1. HfB₂ in P6/mmm, V_B–H complex, H coordinated by 1 B, vacancy formation energy included, H referenced to gas-phase H₂ and removed B to elemental B: PBEsol on rescaled r²SCAN geometries (remark: not checked against measurements) heat of solution without zero-point correction 2.61 eV, impurity solution energy after r2SCAN zero-point correction 2.66 eV
2. MoBr₄* → MoBr₃* + Br* on Mo(110) precovered with 10.7 CO/nm², slab cell with a surface area of 1.12 nm²: harmonic transition-state theory on r²SCAN+rVV10//rev-vdW-DF2 (remark: the same calculation in rev-vdW-DF2 missed its lab check on clean surfaces' barriers; any barrier to entering the layer is left out; may be too fast, as any rise to the separated fragments isn't counted) decadic logarithm of the reactive sticking coefficient at 300 °C in the absence of blocking by the layer 0.0
3. Nb in Im3̄m, Na in solid solution: RPBE on r²SCAN geometries (remark: the same calculation in r2SCAN missed its lab check on differences between solutes) equilibrium activation enthalpy of vacancy-assisted diffusion, with its most stable site as the zero of energy 2.77 eV
4. gas-phase dissociation Cu(nacnac)(N2) → Cu(nacnac) + N2, nacnac: N,N'-dimethyl-2,4-pentanediiminato: r²SCAN-D4//ωB97X-D3(BJ) (remark: not checked against measurements) BDE(0 K) 0.92 eV
5. ordered Hf₀.₅Zr₀.₅O₂ in Pc, W–F complex (W_{Hf}–F_{O}), polar orthorhombic phase, Hf and Zr in alternate (001) planes, charge +1, spin 1, on the O site with 2 Hf and 1 Zr at a mean 2.11 Å, about C1 symmetry, nucleus: Zr with 7 O at 2.03 to 2.29 Å, 3.38 Å from the atom with the most spin: HSE06 (remark: hardly checked against measurements for such a metal; the isotropic part is numerically unsure by about 3 MHz; the isotropic part lacks core polarization) isotropic hyperfine parameter a for zirconium-91 -7.69 MHz
6. the aqueous cleavage of the Si-Ge bond of SiH3-GeH3 (a cluster model of SiGe) by water (helped by H3PO4), 3 further explicit waters, etchant at 1 mol/L, direct path with no adduct: ωB97M-V/C-PCM//B3LYP-D4 (remark: this method missed its lab check; the change with temperature is unreliable; ωB97M-V's barriers for Ge and SiGe are far above those from measured etch rates) log10 of the reaction rate per bond in 1/s from the Eyring equation at 80 °C with 1 M etchant -7.5, log10 of the reaction rate per bond in 1/s from the Eyring equation at 160 °C with 1 M etchant -5.5
7. ordered Mg₀.₂₅Zn₀.₇₅Se in P4̄3m, C-for-Mg substitution, alloy with ordered site occupancies: r2SCAN d_min(C–Se), q = +2 2.05 Å, off-center distance of the C dopant, charge state +2 0.04 Å, d_min(C–Se), q = +1 1.97 Å, off-center distance of the C dopant, charge state +1 0.53 Å, d_min(C–Se), q = 0 1.73 Å, off-center distance of the C dopant, charge state 0 2.65 Å
8. rutile SnO2 in P42/mnm, N on O's site next to Sb on Sn's site, charge +1, spin 1/2, about Cs symmetry, nucleus: Sn with 5 O at 2.02 to 2.07 Å and 1 N at 2.14 Å, 2.14 Å from the atom with the most spin: HSE06 spin density integrated over the atom's Voronoi cell -0.005 electrons, site-projected net spin of s character (PAW sphere) -0.005 electrons, p-orbital spin population in the atom's PAW sphere -0.008 electrons, Nf↑ − Nf↓ in the atom's PAW sphere 0.003 electrons
9. low-cristobalite SiO₂(101) carrying 4.9 single (Q³) SiOH groups per 100 Å², reaction O-Al(iBu)2* + H2O → O-Al(iBu)(OH)* + isobutane (co-reactant's ligand exchange; following O-H* + Al(iBu)3 → O-Al(iBu)2* + isobutane; the grafted Al is bonded to one O and one OH of the surface), A_cell = 1.63 nm²: transition-state theory on RPBE//r²SCAN+rVV10 (remark: r2SCAN+rVV10 missed its lab check on barriers) log10(r/s⁻¹) per free site from the gas at 1 Torr and 200 °C 0.4, log10(r/s⁻¹) per free site from the gas at 1 Torr and 300 °C 0.6, log10(r/s⁻¹) per free site from the gas at 1 Torr and 400 °C 0.7, log_10 k(100 °C) for barrier crossing by the adsorbed reactant (k in s⁻¹) 4.4, log_10 k(200 °C) for barrier crossing by the adsorbed reactant (k in s⁻¹) 6.0, log_10 k(300 °C) for barrier crossing by the adsorbed reactant (k in s⁻¹) 7.1
10. c-ZrO₂ (100) slab in vacuum (Fm-3m, 6 cation layers), adsorbate density 1 H₂O/26 Å² on each face: r²SCAN+rVV10 (remark: not checked against measurements; the film left that phase as it relaxed, and what it became depends on the search; sensitive to the arrangement of H) absolute electrostatic potential energy difference between the vacuum regions on either side of the slab 0.00 eV
11. amorphous indium-zinc oxide (1:2 In:Zn), In atom (bonded to 6 O; 3.08 Å from the defect) at interstitial H (charge -1; as H on metal; nearest metals Zn at 1.6 Å, In at 2.2 Å, Zn at 2.4 Å, In at 3.1 Å and Zn at 3.1 Å): LAK on r²SCAN geometries (remark: such values missed their lab check, which had only other elements; a learned potential made the glass; usually not the lowest form at this charge) nuclear quadrupole interaction constant C_Q(¹¹⁵In) 191 MHz
12. MoF₆ on silicon-terminated tetragonal MoSi₂(112) with a pre-existing CH₃ coverage of 6.5 per nm², slab cell with a surface area of 1.24 nm²: r²SCAN+rVV10//rev-vdW-DF2 (remark: the same calculation in rev-vdW-DF2 missed its lab check on clean surfaces; the surface itself rearranges; the layer rearranges into a higher form than its reference, and a lower one may exist; a ligand has nearly left the adsorbed molecule; the layer has a lower arrangement that the search missed; may include a further rebuilding of the surface) adsorption energy penalty vs. the clean surface (positive = weaker binding) 1.72 eV